Calculated properties

CaHgO<sub>2</sub> (calcium mercury oxide) (R-3m, No. 166), (01-12) slab; r2SCAN meta-GGA; valence band maximum below the vacuum level 5.43 eV
AcAlO<sub>3</sub> (actinium aluminum oxide) (Pm-3m, No. 221), (211) slab; r2SCAN meta-GGA; valence band maximum below the vacuum level 6.16 eV
CdHfN2 (I-42d), (110) surface; r²SCAN+rVV10; valence band maximum below the vacuum level 4.11 eV
ordered Sn<sub>0.5</sub>Ge<sub>0.25</sub>Si<sub>0.25</sub> (I-42d, No. 122), (100) slab; r2SCAN meta-GGA; valence band maximum below the vacuum level 4.89 eV